Simulation summary

Task: estimate the rev-vdW-DF2 on r²SCAN+rVV10 geometries result for the reaction Hf-O + H2 → Hf-H + H-O of one molecule with one Hf-O bond in amorphous HfAl2O5 (at one 2.07 Å bond picked for a low product, with the attacked Hf bonded to 7 O, and the leaving O to 2 Al and 1 Hf at angles of 103° and 104° to the bond) (remark: barely checked against measurements; a learned potential made the glass; probably about 0.2 eV too low, to judge by coupled cluster on molecules; the search is unsure in glasses with a metal; the attacked bond doesn't fully break; a higher saddle may lie on the way).
Answer: transition-state energy (relative to the free gas and the empty glass) 1.66 eV and activation barrier (from the molecule's lowest state beside the bond) 0.98 eV

Task: estimate the BEEF-vdW on rev-vdW-DF2 geometries result for an ordered monolayer of the carboxylic acid C7H5F9O2 (R-COOH → RCOO* + H*, R = 1H,1H,2H,2H-perfluorohexyl, H* on a surface anion) on pristine m-HfO₂(001) (remark: this kind of calculation missed its lab check; at one density or more, includes a rearrangement of the surface).
Answer: packing density with the lowest energy per molecule (out of 1.9, 2.53 and 3.79) 1.90 molecules/nm²

Q: What does HSE06 give for the (C_Si + Zr_Si) complex in alpha-quartz SiO₂ (charge -1, spin 1/2, about C1 symmetry, nucleus: O with 1 C at 1.37 Å and 1 Si at 1.62 Å, 1.37 Å from the atom with the most spin) (remark: a lower, rearranged state exists)?
A: The isotropic ¹⁷O hyperfine coupling a is -5.17 MHz, the axial ¹⁷O hyperfine coupling b (A∥ = a + 2b) is -15.2 MHz, the quadrupole coupling eQVzz/h of ¹⁷O is -8.53 MHz, the field-gradient asymmetry η is 0.59, the net spin on the atom (in its Voronoi cell) is 0.078 electrons and the net s spin on the atom (in its PAW sphere) is 0.001 electrons.

Task: estimate the r2SCAN result for bismuth diffusing by the vacancy mechanism in Zr [P6₃/mmc, #194] (on Zr's site, paired with a vacancy of Zr).
Answer: magnetic moment of Bi (at the transition state) 0 μB, relaxation volume (at the transition state) -6.7 Å³ and shortest Bi-Zr distance (at the transition state) 2.93 Å

Q: What does harmonic transition-state theory on r²SCAN+rVV10//rev-vdW-DF2 give for the reaction Rh(acac)(cod)* → Rh(cyclo[CH2CH2CHCHCH2CHCHCH])(acac)* + H* on Rh(211) precovered with 1.1 acac per nm² (1.78 nm² cell, acac: acetylacetonate, cod: 1,5-cyclooctadiene) (remark: the same calculation in rev-vdW-DF2 missed its lab check on clean surfaces' barriers; the slab's lower magnetic state isn't used; may be too fast, as any rise to the separated fragments isn't counted)?
A: The log10 of the forward rate constant in s⁻¹ (200 °C) is 9.3, the log10 of the forward rate constant in s⁻¹ (300 °C) is 9.9, the log10 of the forward rate constant in s⁻¹ (400 °C) is 10.4 and the log10 of the reaction probability per collision from the gas (300 °C, if the layer doesn't block it) is 0.0.

Task: estimate the HSE06 on r²SCAN geometries result for an O atom (bonded to 3 In at 2.05 to 2.13 Å) in indium gallium oxide (amorphous, 2 In per 1 Ga) (defect-free, quenched sample 4) (remark: such values missed their lab check; a learned potential made the glass).
Answer: quadrupole coupling C_Q of ¹⁷O 5.23 MHz

Task: estimate the r²SCAN+rVV10 on rev-vdW-DF2 geometries result for an ordered monolayer of the amine C8H19N (R-NH2 → RNH2*, R = octyl) on pristine m-ZrO₂(001) (3.73 molecules per nm², 1 per cell) (remark: this kind of calculation missed its lab check; such changes were mostly too negative; the surface may rebuild to a lower form).
Answer: change in work function on coating (the step in the vacuum level, with no band bending) -2.35 eV

Task: estimate the DD-PBE0 on HSE06 geometries result for a Pt_Si center in 4H-SiC (4H polytype, charge 0, spin 1, on the hexagonal site of Si, about Cs symmetry) (remark: the ground state is unsure).
Answer: net spin on all the C atoms 1.07 electrons, net spin on all the Pt atoms 0.64 electrons and net spin on all the Si atoms 0.29 electrons